Simulation summary

| compound | system | method | remark | result |
|---|---|---|---|---|
| OH-terminated a-WO$_{3}$ (4.1 OH/nm²) as a model for tungsten native oxide | MoO2Cl2 adsorbed on a full inhibitor layer of trimethoxy(propyl)silane (bound by Si(nPr)(OMe)3 + H* → SiC5H13O2* + CH4O; 2.0 per nm²), surface cell area 1.46 nm² | transition-state theory on HSE06-D3(BJ)//r2SCAN+rVV10 | not checked against measurements; one patch of a glass that a learned potential made; with estimated vibrations | Arrhenius activation energy for molecular desorption (400 °C) 0.70 eV; 250 °C rate constant for desorption as the intact molecule, as log10(k/s⁻¹) 11.1; 400 °C rate constant for desorption as the intact molecule, as log10(k/s⁻¹) 12.6 |
| bare tungsten(110) | MoCl5 adsorbed on a full inhibitor layer of phenol (bound by phenol → C6H5O* + ½ H2; 2.7 per nm²), surface cell area 1.48 nm² | transition-state theory on r2SCAN+rVV10 | not checked against measurements; with estimated vibrations | Arrhenius activation energy for molecular desorption (400 °C) 2.07 eV; log10(ν$_{des}$ / s⁻¹) for desorption of the intact molecule at 400 °C 18.7; 250 °C rate constant for desorption as the intact molecule, as log10(k/s⁻¹) -1.3; 400 °C rate constant for desorption as the intact molecule, as log10(k/s⁻¹) 3.2; 550 °C rate constant for desorption as the intact molecule, as log10(k/s⁻¹) 6.0 |
| copper native-oxide model Cu$_{2}$O(100) (5.6 bridging OH nm⁻²) with the O-MoOF$_{3}$* formed by O-H* + MoOF$_{4}$ → O-MoOF$_{3}$* + HF | H2 adsorbed, surface cell area 1.43 nm² | transition-state theory on HSE06-D3(BJ)//r2SCAN+rVV10 | not checked against measurements; its electronic state is in doubt; the precursor's own reaction is doubtful | Arrhenius activation energy for molecular desorption (250 °C) 0.02 eV; 150 °C rate constant for desorption as the intact molecule, as log10(k/s⁻¹) 12.4; 250 °C rate constant for desorption as the intact molecule, as log10(k/s⁻¹) 12.5; 350 °C rate constant for desorption as the intact molecule, as log10(k/s⁻¹) 12.5; 450 °C rate constant for desorption as the intact molecule, as log10(k/s⁻¹) 12.5 |
| clean a-HfO$_{2}$ surface | tricarbonyl(trimethylenemethane)ruthenium adsorbed on a full inhibitor layer of butanethiol (bound by BuSH → C4H9S* + H*; 0.8 per nm²), surface cell area 1.19 nm² | transition-state theory on ωB97M-V//r2SCAN+rVV10 | not checked against measurements; one patch of a glass that a learned potential made; with estimated vibrations | Arrhenius activation energy for molecular desorption (250 °C) 1.14 eV; 150 °C rate constant for desorption as the intact molecule, as log10(k/s⁻¹) 3.4; 250 °C rate constant for desorption as the intact molecule, as log10(k/s⁻¹) 6.0; 350 °C rate constant for desorption as the intact molecule, as log10(k/s⁻¹) 7.8 |
| bare TiN(100) | hydridodimethylaluminium adsorbed on a full inhibitor layer of aniline (bound by aniline → C6H6N* + ½ H2; 4.5 per nm²), less one molecule per cell,, 1.78 nm² cell | transition-state theory on optB88-vdW//r2SCAN+rVV10 | not checked against measurements; with estimated vibrations | Arrhenius activation energy for molecular desorption (250 °C) 1.85 eV; 150 °C rate constant for desorption as the intact molecule, as log10(k/s⁻¹) -2.1; 250 °C rate constant for desorption as the intact molecule, as log10(k/s⁻¹) 2.1; 350 °C rate constant for desorption as the intact molecule, as log10(k/s⁻¹) 4.9 |
| a-SiO$_{2}$ with an OH site density of 4.1 sites/nm² | bis(N,N'-diisopropylacetamidinato)manganese adsorbed on a full inhibitor layer of (dimethylamino)trimethylsilane (bound by SiMe3(NMe2) + H* → SiC3H9* + C2H7N; 2.8 per nm²), less one molecule per cell,, surface cell area 1.45 nm² | transition-state theory on HSE06-D3(BJ)//r2SCAN+rVV10 | not checked against measurements; crowded by its periodic images; one patch of a glass that a learned potential made; the slab has a lower form; with estimated vibrations | Arrhenius activation energy for molecular desorption (250 °C) 0.85 eV; 150 °C rate constant for desorption as the intact molecule, as log10(k/s⁻¹) 9.8; 250 °C rate constant for desorption as the intact molecule, as log10(k/s⁻¹) 11.8; 350 °C rate constant for desorption as the intact molecule, as log10(k/s⁻¹) 13.1 |
| AlN(0001), with NH2 on three in four of the top Al atoms and NH3 on the rest, carrying the product of RuCpEt(CO)2 → Ru(C5H5)Et(CO)* + CO | H2 adsorbed, surface cell area 1.00 nm² | transition-state theory on ωB97M-V//r2SCAN+rVV10 | not checked against measurements; the polar slab has an unscreened field; the precursor's own reaction is doubtful | Arrhenius activation energy for molecular desorption (250 °C) 0.01 eV; 150 °C rate constant for desorption as the intact molecule, as log10(k/s⁻¹) 12.2; 250 °C rate constant for desorption as the intact molecule, as log10(k/s⁻¹) 12.2; 350 °C rate constant for desorption as the intact molecule, as log10(k/s⁻¹) 12.2; 450 °C rate constant for desorption as the intact molecule, as log10(k/s⁻¹) 12.2 |
| a-Si$_{3}$N$_{4}$ surface bearing 4.3 NH$_{2}$ groups and 4.3 NH groups per nm² | tricarbonyl(trimethylenemethane)ruthenium adsorbed on a full inhibitor layer of octylphosphonic acid (bound by OctPO3H2 + NH2* → PC8H18O3* + NH3; 4.3 per nm²), less one molecule per cell,, surface cell area 1.16 nm² | transition-state theory on r2SCAN+rVV10 | not checked against measurements; energies may be too low, as the slab itself rearranged; one patch of a glass that a learned potential made; the reference layer relaxed to a lower form; the slab has a lower form; with estimated vibrations | Arrhenius activation energy for molecular desorption (250 °C) 0.58 eV; log10(ν$_{des}$ / s⁻¹) for desorption of the intact molecule at 250 °C 17.6; 150 °C rate constant for desorption as the intact molecule, as log10(k/s⁻¹) 10.6; 250 °C rate constant for desorption as the intact molecule, as log10(k/s⁻¹) 11.9; 350 °C rate constant for desorption as the intact molecule, as log10(k/s⁻¹) 12.8 |
| bare cobalt(0001) | tetraisopropoxohafnium adsorbed, surface cell area 1.47 nm² | transition-state theory on rev-vdW-DF2//r2SCAN+rVV10 | this method missed its lab check on desorption | Arrhenius activation energy for molecular desorption (250 °C) 1.92 eV; 150 °C rate constant for desorption as the intact molecule, as log10(k/s⁻¹) -1.1; 250 °C rate constant for desorption as the intact molecule, as log10(k/s⁻¹) 3.3; 350 °C rate constant for desorption as the intact molecule, as log10(k/s⁻¹) 6.2; 450 °C rate constant for desorption as the intact molecule, as log10(k/s⁻¹) 8.3 |
| disordered RuO$_{2}$ adlayer on Ru(0001) with surface OH coverage of 3.8 per nm² (model of native RuOx on Ru) | bis(cyclopentadienyl)cobalt adsorbed, surface cell area 1.57 nm² | transition-state theory on r2SCAN+rVV10 | not checked against measurements; crowded by its periodic images; one patch of a glass that a learned potential made; the adsorbed molecule is an ion | Arrhenius activation energy for molecular desorption (250 °C) 2.15 eV; log10(ν$_{des}$ / s⁻¹) for desorption of the intact molecule at 250 °C 18.8; 150 °C rate constant for desorption as the intact molecule, as log10(k/s⁻¹) -6.8; 250 °C rate constant for desorption as the intact molecule, as log10(k/s⁻¹) -1.9; 350 °C rate constant for desorption as the intact molecule, as log10(k/s⁻¹) 1.4; 450 °C rate constant for desorption as the intact molecule, as log10(k/s⁻¹) 3.8 |
| bare Ru(0001) | tetrakis(dimethylamido)hafnium adsorbed on a full inhibitor layer of p-toluidine (bound by toluidine → C7H8N* + ½ H2; 1.9 per nm²), less one molecule per cell,, 1.57 nm² cell | transition-state theory on optB88-vdW//r2SCAN+rVV10 | not checked against measurements; with estimated vibrations | Arrhenius activation energy for molecular desorption (250 °C) 2.01 eV; 150 °C rate constant for desorption as the intact molecule, as log10(k/s⁻¹) -0.4; 250 °C rate constant for desorption as the intact molecule, as log10(k/s⁻¹) 4.2; 350 °C rate constant for desorption as the intact molecule, as log10(k/s⁻¹) 7.3 |
| bare iridium(111) | bis(ethylcyclopentadienyl)ruthenium adsorbed on a full inhibitor layer of (dimethylamino)trimethylsilane (bound by SiMe3(NMe2) → SiC5H14N* + ½ H2; 1.9 per nm²), less one molecule per cell,, surface cell area 1.59 nm² | transition-state theory on rev-vdW-DF2//r2SCAN+rVV10 | not checked against measurements; with estimated vibrations | Arrhenius activation energy for molecular desorption (250 °C) 1.00 eV; 150 °C rate constant for desorption as the intact molecule, as log10(k/s⁻¹) 6.3; 250 °C rate constant for desorption as the intact molecule, as log10(k/s⁻¹) 8.6; 350 °C rate constant for desorption as the intact molecule, as log10(k/s⁻¹) 10.1 |